Q: What does HSE (33% exact exchange) defect and phase energies in mass action give for ZnSe, doped with 10^17.7 cm⁻³ Na and 10^16 cm⁻³ Be, grown at 1000 °C with anion share 0.9?
A: The supersaturation Δμ is -0.0237 eV.

Q: What does HSE (33% exact exchange) defect and phase energies with PBEsol corrections in mass action give for a crystal of GaAs grown at anion share 0.7 and a temperature of 600 °C, with beryllium doping of 10^19.35 per cm³?
A: The supersaturation Δμ is 0.0403 eV.

Task: estimate the HSE (33% exact exchange) defect and phase energies in mass action result for a crystal of GaP grown at anion share 0.35 and a temperature of 900 °C, with beryllium doping of 10^19.1 per cm³.
Answer: supersaturation Δμ -0.0700 eV

Q: What does VASP (PBEsol) give for cubic BN doped with silicon to a concentration of 10^18.5 cm⁻³ and grown at 1100 °C and anion share 0?
A: The supersaturation Δμ is 3.37 eV.

Q: What does HSE (33% exact exchange) defect and phase energies in mass action give for GaAs grown in a hydrogen ambient (10^−1 bar, 1000 °C, anion share 0.73) with Zn at a doping level of 10^20.21 cm⁻³ and given a post-growth anneal at 475 °C?
A: The supersaturation Δμ is -0.0672 eV.

Task: estimate the HSE06 defect and phase energies in mass-action equilibrium result for a crystal of GaSe grown under hydrogen at 10^−2.5 bar, anion share 0.98 and a temperature of 900 °C, with cadmium doping of 10^17.4 per cm³.
Answer: supersaturation Δμ -0.0104 eV

Task: estimate the VASP (PBEsol) result for CuGaSe2 doped to 10^17.9 cm⁻³ with cadmium, grown at 750 °C in 10^−2 bar of hydrogen with anion and copper shares of 1 and 1 respectively, and subsequently annealed at 400 °C.
Answer: supersaturation Δμ -0.742 eV

Q: What does VASP (PBEsol) give for CuGaS2 doped to 10^18.5 cm⁻³ with lithium, grown at 950 °C in 10^−1.5 bar of hydrogen with anion and copper shares of 1 and 1 respectively, and subsequently annealed at 375 °C (remark: hydrogen from H2 or its compound with the anion, whichever gives it the lower chemical potential)?
A: The supersaturation Δμ is -0.848 eV.

Task: estimate the HSE06 defect energies in mass-action equilibrium result for CuScO2:Mg ([Mg] = 10^19.6 cm⁻³, growth temperature 350 °C, anion share 1, Cu share 1).
Answer: supersaturation Δμ 0.493 eV

Q: What does HSE (33% exact exchange) defect and phase energies in mass action give for GaP–37% GaAs solid solution with 10^19.15 cm⁻³ Be doping, grown at 950 °C (anion share 0.4)?
A: The supersaturation Δμ is -0.214 eV.

Task: estimate the VASP (PBEsol with hybrid band edges) result for ZnTe incorporating 3% MgTe and 10^17.7 lithium atoms per cm³, grown at 1000 °C with anion share 0.55 under a hydrogen pressure of 10^0 bar and subsequently heat-treated at 450 °C.
Answer: supersaturation Δμ -0.761 eV

Task: estimate the DFT code (r²SCAN) result for cubic BN doped with magnesium to a concentration of 10^19 cm⁻³ and grown at 1700 °C and anion share 1.
Answer: supersaturation Δμ 3.45 eV

Q: What does HSE (33% exact exchange) defect and phase energies in mass action give for ZnTe grown in a hydrogen ambient (10^−1 bar, 1000 °C, anion share 1) with Ag at a doping level of 10^20.7 cm⁻³ and given a post-growth anneal at 500 °C?
A: The supersaturation Δμ is 0.166 eV.

Task: estimate the HSE (33% exact exchange) defect and phase energies in mass action result for GaP, doped with 10^19 cm⁻³ Be, grown at 1000 °C with anion share 0.58.
Answer: supersaturation Δμ -0.103 eV

Task: estimate the VASP (PBEsol) result for GaAs–40% GaP solid solution with 10^19.05 cm⁻³ Be doping, grown at 850 °C (anion share 0.7).
Answer: supersaturation Δμ -0.679 eV

Task: estimate the HSE (33% exact exchange) defect and phase energies in mass action result for a crystal of GaP grown at anion share 0 and a temperature of 900 °C, with zinc doping of 10^17 per cm³.
Answer: supersaturation Δμ -0.643 eV